DFT results

Q: What does RPBE//rev-vdW-DF2 give for the reaction Si2H6* → 2 SiH3* on Mo(110) precovered with 3.6 Br per nm² (1.12 nm² cell) (remark: it may split as it lands; only an estimate, as no saddle converged; further bonds break past the saddle)?
A: The activation barrier from the adsorbed reactant is 0.10 eV.